{"compound": "aqueous cleavage of the Si-O bond of Si(CH3)-O at a corner of the cage Si4O6, whose other corners bear H (a cluster model of a low-k organosilicate) by HF2⁻", "system": "3 additional explicit water molecules, 1 M etchant, associative mechanism", "method": "ωB97M-V/SMD//B3LYP-D4", "remark": "this method missed its lab check", "Gibbs energy of the reactant complex relative to the separated reactants (25 °C) [kJ/mol]": 31.3, "Gibbs energy of the first transition state relative to the separated reactants (Si-F forms, 25 °C) [kJ/mol]": 45.2, "Gibbs energy of the intermediate relative to the separated reactants (adduct, 25 °C) [kJ/mol]": 31.1, "Gibbs energy of the second transition state relative to the separated reactants (Si-O breaks and 2 H transfers, 25 °C) [kJ/mol]": 38.7, "Gibbs energy of the product complex relative to the separated reactants (25 °C) [kJ/mol]": -41.4}
{"compound": "the aqueous cleavage of the Al-N bond of Al(OH)2(H2O)-NHAl(OH)2(H2O) (a cluster model of AlN) by two HF", "system": "3 further explicit waters, etchant at 1 mol/L, its parts already together, a path on which the metal first binds the new group", "method": "LC-ωPBE-D3(BJ)/SMD//B3LYP-D4", "remark": "this method missed its lab check; includes the metal's uptake of water; the metal may hold too few waters; forms with a further bridge, which can be much lower, were left out", "Gibbs energy of the reactant complex relative to the separated reactants (25 °C) [kJ/mol]": -17.4, "Gibbs energy of the first transition state relative to the separated reactants (Al-F forms and H transfer, 25 °C) [kJ/mol]": 10.0, "Gibbs energy of the first intermediate relative to the separated reactants (with the bond whole and a new group other than water on the metal, 25 °C) [kJ/mol]": -50.1, "Gibbs energy of the second transition state relative to the separated reactants (Al-F forms, 25 °C) [kJ/mol]": -18.4, "Gibbs energy of the second intermediate relative to the separated reactants (with the bond whole and a new group other than water on the metal, 25 °C) [kJ/mol]": -88.7, "Gibbs energy of the product complex relative to the separated reactants (25 °C) [kJ/mol]": -115.9}
{"compound": "Si–O bond cleavage in Si(OSiH3)2F-OSiH3 (a cluster model of SiO2) by NH3 in aqueous solution", "system": "3 additional explicit water molecules, 1 M etchant, associative mechanism", "method": "LC-ωPBE-D3(BJ)/SMD//B3LYP-D4", "remark": "this method missed its lab check", "Gibbs energy of the reactant complex relative to the separated reactants (25 °C) [kJ/mol]": 35.1, "Gibbs energy of the first transition state relative to the separated reactants (Si-N forms, 25 °C) [kJ/mol]": 59.3, "Gibbs energy of the first intermediate relative to the separated reactants (adduct, 25 °C) [kJ/mol]": 24.9, "Gibbs energy of the second transition state relative to the separated reactants (Si-O forms, 25 °C) [kJ/mol]": 59.3, "Gibbs energy of the second intermediate relative to the separated reactants (adduct, 25 °C) [kJ/mol]": 42.0, "Gibbs energy of the third transition state relative to the separated reactants (3 H transfers, 25 °C) [kJ/mol]": 73.0}
{"compound": "rupture of the Si–Si bond in SiH(SiH3)2-SiH3 (a cluster representing silicon) by hydrolysis in aqueous medium with NH3 as promoter", "system": "3 additional explicit water molecules, 1 M etchant, associative mechanism", "method": "ωB97M-V/C-PCM//B3LYP-D4", "remark": "this method missed its lab check", "Gibbs energy of the reactant complex relative to the separated reactants (25 °C) [kJ/mol]": 38.6, "Gibbs energy of the first transition state relative to the separated reactants (Si-O forms, 25 °C) [kJ/mol]": 84.8, "Gibbs energy of the first intermediate relative to the separated reactants (adduct, 25 °C) [kJ/mol]": 74.0, "Gibbs energy of the second transition state relative to the separated reactants (Si-Si breaks, 25 °C) [kJ/mol]": 105.8, "Gibbs energy of the second intermediate relative to the separated reactants (with the bond broken and a new group on the center, 25 °C) [kJ/mol]": 89.9, "Gibbs energy of the third transition state relative to the separated reactants (H transfer, 25 °C) [kJ/mol]": 95.7}
{"compound": "Si-O bond-breaking step in the wet etch of Si(CH3)(OH)2-OSiH3 (cluster model of an organosilicate low-k dielectric) by aqueous HF2⁻ with NH4⁺", "system": "associative mechanism, 3 additional explicit waters, preformed etchant complex at 1 mol/L", "method": "r2SCAN-D4/SMD//B3LYP-D4", "remark": "this method missed its lab check", "Gibbs energy of the reactant complex relative to the separated reactants (25 °C) [kJ/mol]": 9.2, "Gibbs energy of the first transition state relative to the separated reactants (Si-F forms, 25 °C) [kJ/mol]": 60.7, "Gibbs energy of the intermediate relative to the separated reactants (adduct, 25 °C) [kJ/mol]": 44.4, "Gibbs energy of the second transition state relative to the separated reactants (Si-O breaks and H transfer, 25 °C) [kJ/mol]": 58.1, "Gibbs energy of the product complex relative to the separated reactants (25 °C) [kJ/mol]": -1.0}
{"compound": "aqueous cleavage of the Si-O bond of Si(OH)3-OAl(OH)3⁻ (a cluster model of a silicate of Al) by water (helped by H3PO4)", "system": "3 additional explicit water molecules, 1 M etchant, associative mechanism", "method": "ωB97M-V/C-PCM//B3LYP-D4", "remark": "this method missed its lab check; includes the metal's uptake of water; the metal may hold too few waters; forms with a further bridge, which can be much lower, were left out", "Gibbs energy of the reactant complex relative to the separated reactants (25 °C) [kJ/mol]": -1.7, "Gibbs energy of the first transition state relative to the separated reactants (Si-O forms, 25 °C) [kJ/mol]": 67.4, "Gibbs energy of the first intermediate relative to the separated reactants (adduct, 25 °C) [kJ/mol]": 55.3, "Gibbs energy of the second intermediate relative to the separated reactants (adduct, 25 °C) [kJ/mol]": 52.9, "Gibbs energy of the third transition state relative to the separated reactants (Si-O breaks, 25 °C) [kJ/mol]": 52.6, "Gibbs energy of the product complex relative to the separated reactants (25 °C) [kJ/mol]": -0.9}
{"compound": "aqueous cleavage of the Ti-N bond of Ti(NH2)3-NHTi(NH2)3 (a cluster model of a nitrogen-rich nitride of Ti) by acid hydrolysis with H3O⁺", "system": "3 additional explicit water molecules, 1 M etchant, hydrolysis", "method": "LC-ωPBE-D3(BJ)/SMD//B3LYP-D4", "remark": "this method missed its lab check; includes the metal's uptake of water; the metal may hold too few waters; forms with a further bridge, which can be much lower, were left out", "Gibbs energy of the reactant complex relative to the separated reactants (25 °C) [kJ/mol]": -470.8, "Gibbs energy of the transition state relative to the separated reactants (Ti-N breaks, 25 °C) [kJ/mol]": -420.5, "Gibbs energy of the product complex relative to the separated reactants (25 °C) [kJ/mol]": -459.6}
{"compound": "Si(OH)2F–OSi(OH)3 + H2O (aqueous Si–O cleavage assisted by NH3, SiO2 cluster model)", "system": "3 additional explicit water molecules, 1 M etchant, associative mechanism", "method": "LC-ωPBE-D3(BJ)/SMD//B3LYP-D4", "remark": "this method missed its lab check", "Gibbs energy of the reactant complex relative to the separated reactants (25 °C) [kJ/mol]": -4.8, "Gibbs energy of the first transition state relative to the separated reactants (Si-O forms, 25 °C) [kJ/mol]": 41.3, "Gibbs energy of the first intermediate relative to the separated reactants (adduct, 25 °C) [kJ/mol]": 32.5, "Gibbs energy of the second transition state relative to the separated reactants (2 H transfers, 25 °C) [kJ/mol]": 34.9, "Gibbs energy of the second intermediate relative to the separated reactants (adduct, 25 °C) [kJ/mol]": -3.4, "Gibbs energy of the third transition state relative to the separated reactants (Si-O breaks, 25 °C) [kJ/mol]": 34.3}
{"compound": "Si–O bond cleavage in Si(OH)3-OSi(OH)F2 (a cluster model of SiO2) by HF in aqueous solution", "system": "3 additional explicit water molecules, 1 M etchant, associative mechanism", "method": "ωB97M-V/SMD//B3LYP-D4", "remark": "this method missed its lab check", "Gibbs energy of the reactant complex relative to the separated reactants (25 °C) [kJ/mol]": 9.5, "Gibbs energy of the first transition state relative to the separated reactants (Si-F forms and 2 H transfers, 25 °C) [kJ/mol]": 37.0, "Gibbs energy of the intermediate relative to the separated reactants (adduct, 25 °C) [kJ/mol]": 24.4, "Gibbs energy of the second transition state relative to the separated reactants (Si-O breaks and H transfer, 25 °C) [kJ/mol]": 32.7, "Gibbs energy of the product complex relative to the separated reactants (25 °C) [kJ/mol]": 0.8}
{"compound": "aqueous-phase Si–C scission by HF2⁻ in the Si(OH)3-C(SiH3)3 cluster model of SiC or SiCO", "system": "3 additional explicit water molecules, 1 M etchant, associative mechanism", "method": "PBE0-D3(BJ)/SMD//B3LYP-D4", "remark": "this method missed its lab check", "Gibbs energy of the reactant complex relative to the separated reactants (25 °C) [kJ/mol]": 3.4, "Gibbs energy of the first transition state relative to the separated reactants (Si-F forms, 25 °C) [kJ/mol]": 60.3, "Gibbs energy of the first intermediate relative to the separated reactants (adduct, 25 °C) [kJ/mol]": 37.3, "Gibbs energy of the second transition state relative to the separated reactants (Si-C breaks, 25 °C) [kJ/mol]": 81.8, "Gibbs energy of the second intermediate relative to the separated reactants (with the bond broken and a new group on the center, 25 °C) [kJ/mol]": 50.5, "Gibbs energy of the product complex relative to the separated reactants (25 °C) [kJ/mol]": -72.9}
{"compound": "Si-Si bond-breaking attack of OH⁻(aq) on the SiH2(OH)-SiF3 cluster model of silicon", "system": "3 additional explicit water molecules, 1 M etchant, associative mechanism", "method": "PBE0-D3(BJ)/SMD//B3LYP-D4", "remark": "this method missed its lab check", "Gibbs energy of the reactant complex relative to the separated reactants (25 °C) [kJ/mol]": -24.2, "Gibbs energy of the first transition state relative to the separated reactants (Si-O forms and 2 H transfers, 25 °C) [kJ/mol]": 22.8, "Gibbs energy of the first intermediate relative to the separated reactants (adduct, 25 °C) [kJ/mol]": -22.8, "Gibbs energy of the second transition state relative to the separated reactants (Si-Si breaks, 25 °C) [kJ/mol]": -13.5, "Gibbs energy of the second intermediate relative to the separated reactants (with the bond broken and a new group on the center, 25 °C) [kJ/mol]": -52.5, "Gibbs energy of the third transition state relative to the separated reactants (2 Si-O bonds form and H transfer, 25 °C) [kJ/mol]": -3.4}
{"compound": "aqueous-phase Si–N bond cleavage by H2O in the silicon nitride model cluster SiF3-N(SiH3)2", "system": "microsolvated by 3 additional waters, in pure water, associative channel", "method": "ωB97M-V/SMD//B3LYP-D4", "remark": "this method missed its lab check", "Gibbs energy of the reactant complex relative to the separated reactants (25 °C) [kJ/mol]": 25.2, "Gibbs energy of the first intermediate relative to the separated reactants (adduct, 25 °C) [kJ/mol]": 5.2, "Gibbs energy of the second transition state relative to the separated reactants (H transfer, 25 °C) [kJ/mol]": 31.1, "Gibbs energy of the second intermediate relative to the separated reactants (adduct, 25 °C) [kJ/mol]": -0.6, "Gibbs energy of the third transition state relative to the separated reactants (Si-N breaks, 25 °C) [kJ/mol]": 9.9, "Gibbs energy of the product complex relative to the separated reactants (25 °C) [kJ/mol]": -22.0}
{"compound": "aqueous-phase Si–N bond cleavage by H2O, aided by F⁻, in the SiN_x model cluster Si(NH2)3-NHSiH3", "system": "3 additional explicit water molecules, 1 M etchant, associative mechanism", "method": "LC-ωPBE-D3(BJ)/SMD//B3LYP-D4", "remark": "this method missed its lab check", "Gibbs energy of the reactant complex relative to the separated reactants (25 °C) [kJ/mol]": 22.9, "Gibbs energy of the first transition state relative to the separated reactants (Si-O forms and 2 H transfers, 25 °C) [kJ/mol]": 82.3, "Gibbs energy of the first intermediate relative to the separated reactants (adduct, 25 °C) [kJ/mol]": 17.1, "Gibbs energy of the second transition state relative to the separated reactants (H transfer, 25 °C) [kJ/mol]": 52.5, "Gibbs energy of the second intermediate relative to the separated reactants (adduct, 25 °C) [kJ/mol]": 51.8, "Gibbs energy of the third intermediate relative to the separated reactants (adduct, 25 °C) [kJ/mol]": 45.7}
{"compound": "oxidation by aqueous HO2⁻ of the Ge–Ge bond in germanium modeled as a GeH(OH)2–GeH3 cluster", "system": "3 additional explicit water molecules, 1 M etchant, stepwise oxidation", "method": "ωB97M-V/C-PCM//B3LYP-D4", "remark": "this method missed its lab check", "Gibbs energy of the reactant complex relative to the separated reactants (25 °C) [kJ/mol]": 6.2, "Gibbs energy of the first transition state relative to the separated reactants (Ge-O forms, 25 °C) [kJ/mol]": 20.2, "Gibbs energy of the intermediate relative to the separated reactants (adduct, 25 °C) [kJ/mol]": 2.6, "Gibbs energy of the product complex relative to the separated reactants (25 °C) [kJ/mol]": -374.9}
{"compound": "aqueous cleavage of the Si-Si bond of SiH(OSiH3)(SiH3)-SiH3 (a cluster model of silicon's native oxide) by water", "system": "microsolvated by 3 additional waters, in pure water, associative channel", "method": "ωB97M-V/SMD//B3LYP-D4", "remark": "this method missed its lab check", "Gibbs energy of the reactant complex relative to the separated reactants (25 °C) [kJ/mol]": 24.7, "Gibbs energy of the first transition state relative to the separated reactants (Si-O forms, 25 °C) [kJ/mol]": 86.9, "Gibbs energy of the first intermediate relative to the separated reactants (adduct, 25 °C) [kJ/mol]": 82.2, "Gibbs energy of the second intermediate relative to the separated reactants (adduct, 25 °C) [kJ/mol]": 90.7, "Gibbs energy of the third transition state relative to the separated reactants (Si-Si breaks and 2 H transfers, 25 °C) [kJ/mol]": 106.2, "Gibbs energy of the product complex relative to the separated reactants (25 °C) [kJ/mol]": -80.7}
{"compound": "aqueous cleavage of the Si-O bond of SiF2-O in the ring SiF2O(SiH2O)4 (a cluster model of SiO2) by water", "system": "microsolvated by 3 additional waters, in pure water, associative channel", "method": "ωB97M-V/C-PCM//B3LYP-D4", "remark": "this method missed its lab check", "Gibbs energy of the reactant complex relative to the separated reactants (25 °C) [kJ/mol]": 19.7, "Gibbs energy of the first transition state relative to the separated reactants (Si-O forms, 25 °C) [kJ/mol]": 42.4, "Gibbs energy of the first intermediate relative to the separated reactants (adduct, 25 °C) [kJ/mol]": 24.7, "Gibbs energy of the second intermediate relative to the separated reactants (adduct, 25 °C) [kJ/mol]": 51.2, "Gibbs energy of the third intermediate relative to the separated reactants (adduct, 25 °C) [kJ/mol]": 45.4, "Gibbs energy of the product complex relative to the separated reactants (25 °C) [kJ/mol]": 29.2}
{"compound": "aqueous cleavage of the Ge-Ge bond of GeH2(GeH3)-GeH3 (a cluster model of germanium) by HF with H3O⁺", "system": "explicit solvation by 3 extra waters, 1 molar etchant in preassociated form, direct channel, not via an adduct", "method": "LC-ωPBE-D3(BJ)/SMD//B3LYP-D4", "remark": "this method missed its lab check", "Gibbs energy of the reactant complex relative to the separated reactants (25 °C) [kJ/mol]": 25.6, "Gibbs energy of the transition state relative to the separated reactants (Ge-F forms, Ge-Ge breaks and 3 H transfers, 25 °C) [kJ/mol]": 188.0, "Gibbs energy of the product complex relative to the separated reactants (25 °C) [kJ/mol]": 23.6}
{"compound": "Zr(OH)3-OZr(OH)3 + HF2⁻ + NH4⁺ reaction (aqueous, Zr-O cleavage, ZrO2 cluster model)", "system": "3 extra explicit H2O, [preassociated etchant] = 1 M, via initial coordination of the entering group to the metal", "method": "PBE0-D3(BJ)/SMD//B3LYP-D4", "remark": "this method missed its lab check; includes the metal's uptake of water; the metal may hold too few waters; forms with a further bridge, which can be much lower, were left out", "Gibbs energy of the reactant complex relative to the separated reactants (25 °C) [kJ/mol]": -39.3, "Gibbs energy of the first transition state relative to the separated reactants (Zr-F forms, 25 °C) [kJ/mol]": -21.3, "Gibbs energy of the first intermediate relative to the separated reactants (with the bond whole and a new group other than water on the metal, 25 °C) [kJ/mol]": -82.0, "Gibbs energy of the second transition state relative to the separated reactants (2 H transfers, 25 °C) [kJ/mol]": -43.1, "Gibbs energy of the second intermediate relative to the separated reactants (with the bond whole and a new group other than water on the metal, 25 °C) [kJ/mol]": -68.8, "Gibbs energy of the third intermediate relative to the separated reactants (with the bond whole and a new group other than water on the metal, 25 °C) [kJ/mol]": -122.1}
{"compound": "Si–O bond cleavage in Si(OSiH3)(OH)2-OH (a cluster model of SiO2) by H3PO4 in aqueous solution", "system": "3 additional explicit water molecules, 1 M etchant, associative mechanism", "method": "PBE0-D3(BJ)/SMD//B3LYP-D4", "remark": "this method missed its lab check", "Gibbs energy of the reactant complex relative to the separated reactants (25 °C) [kJ/mol]": 9.9, "Gibbs energy of the first transition state relative to the separated reactants (Si-O forms and H transfer, 25 °C) [kJ/mol]": 48.4, "Gibbs energy of the intermediate relative to the separated reactants (adduct, 25 °C) [kJ/mol]": 49.4, "Gibbs energy of the second transition state relative to the separated reactants (Si-O breaks, 25 °C) [kJ/mol]": 54.0, "Gibbs energy of the product complex relative to the separated reactants (25 °C) [kJ/mol]": 1.3}
{"compound": "the aqueous cleavage of the Ge-Si bond of Ge(GeH3)2(OH)-SiH3 (a cluster model of SiGe) by HF2⁻", "system": "3 further explicit waters, etchant at 1 mol/L, direct path with no adduct", "method": "ωB97M-V/C-PCM//B3LYP-D4", "remark": "this method missed its lab check", "Gibbs energy of the reactant complex relative to the separated reactants (25 °C) [kJ/mol]": 25.7, "Gibbs energy of the first transition state relative to the separated reactants (Ge-F forms and Ge-Si breaks, 25 °C) [kJ/mol]": 144.7, "Gibbs energy of the intermediate relative to the separated reactants (with the bond broken and a new group on the center, 25 °C) [kJ/mol]": 139.2, "Gibbs energy of the second transition state relative to the separated reactants (H transfer, 25 °C) [kJ/mol]": 146.6, "Gibbs energy of the product complex relative to the separated reactants (25 °C) [kJ/mol]": 15.2}
{"compound": "the aqueous cleavage of the Si-C bond of SiF3-CH3 (a cluster model of a low-k organosilicate) by HF2⁻", "system": "no further explicit waters, etchant at 1 mol/L, associative path", "method": "DLPNO-CCSD(T)/CBS//B3LYP-D4 plus ωB97M-V/SMD solvation", "remark": "this method missed its lab check; with so few waters the separated reactants lie too high, so the etchant seems too reactive", "Gibbs energy of the reactant complex relative to the separated reactants (25 °C) [kJ/mol]": 27.9, "Gibbs energy of the intermediate relative to the separated reactants (adduct, 25 °C) [kJ/mol]": -12.0, "Gibbs energy of the second transition state relative to the separated reactants (Si-F forms, Si-C breaks and H transfer, 25 °C) [kJ/mol]": 112.1, "Gibbs energy of the product complex relative to the separated reactants (25 °C) [kJ/mol]": -140.4}
{"compound": "OH⁻-mediated Si–Ge bond scission in the SiGe model cluster Si(GeH3)F2-GeH3 in water", "system": "3 additional explicit water molecules, 1 M etchant, associative mechanism", "method": "LC-ωPBE-D3(BJ)/SMD//B3LYP-D4", "remark": "this method missed its lab check", "Gibbs energy of the reactant complex relative to the separated reactants (25 °C) [kJ/mol]": 44.5, "Gibbs energy of the first intermediate relative to the separated reactants (adduct, 25 °C) [kJ/mol]": -49.1, "Gibbs energy of the second transition state relative to the separated reactants (Si-Ge breaks, 25 °C) [kJ/mol]": -4.3, "Gibbs energy of the second intermediate relative to the separated reactants (with the bond broken and a new group on the center, 25 °C) [kJ/mol]": -19.8, "Gibbs energy of the third transition state relative to the separated reactants (H transfer, 25 °C) [kJ/mol]": -21.7, "Gibbs energy of the product complex relative to the separated reactants (25 °C) [kJ/mol]": -139.9}
{"compound": "aqueous cleavage of the Si-Si bond of SiH3-SiH3 (a cluster model of silicon) by HF with HCl", "system": "explicit solvation by 3 extra waters, 1 molar etchant in preassociated form, direct channel, not via an adduct", "method": "ωB97M-V/SMD//B3LYP-D4", "remark": "this method missed its lab check", "Gibbs energy of the reactant complex relative to the separated reactants (25 °C) [kJ/mol]": 30.6, "Gibbs energy of the transition state relative to the separated reactants (Si-F forms, Si-Si breaks and 2 H transfers, 25 °C) [kJ/mol]": 114.4, "Gibbs energy of the product complex relative to the separated reactants (25 °C) [kJ/mol]": -71.8}
{"compound": "Si-Si bond-breaking attack of HF2⁻(aq) on the SiH(OH)2-SiH3 cluster model of silicon", "system": "3 additional explicit water molecules, 1 M etchant, associative mechanism", "method": "LC-ωPBE-D3(BJ)/SMD//B3LYP-D4", "remark": "this method missed its lab check", "Gibbs energy of the reactant complex relative to the separated reactants (25 °C) [kJ/mol]": 13.5, "Gibbs energy of the first transition state relative to the separated reactants (Si-F forms, 25 °C) [kJ/mol]": 53.9, "Gibbs energy of the first intermediate relative to the separated reactants (adduct, 25 °C) [kJ/mol]": 33.1, "Gibbs energy of the second transition state relative to the separated reactants (Si-Si breaks, 25 °C) [kJ/mol]": 77.2, "Gibbs energy of the second intermediate relative to the separated reactants (with the bond broken and a new group on the center, 25 °C) [kJ/mol]": 52.6, "Gibbs energy of the third transition state relative to the separated reactants (H transfer, 25 °C) [kJ/mol]": 56.5}